formula, case, method, remark, d(Si_attacked–Si_leaving) [Å], "Si(attacked)–H(attacking, from the molecule) distance [Å]", H···H distance (attacking atom of the molecule to transferred atom) [Å], Si···H distance (leaving atom to transferred atom) [Å]
a-SiO_x with x = 1.75 (simulation cell: Si40O70), "reaction Si-Si + H2 → Si-H + H-Si of one molecule with one Si-Si bond, at one 2.37 Å bond picked for a low transition state and for a low product, with the attacked Si bonded to 3 O and 1 Si, and the leaving Si to 3 O and 1 Si at angles of 107°, 110° and 112° to the bond, with the molecule beside it, before it reacts", r²SCAN+rVV10, the glass is a bond-switching model, 2.37, 3.36, 0.75, 4.09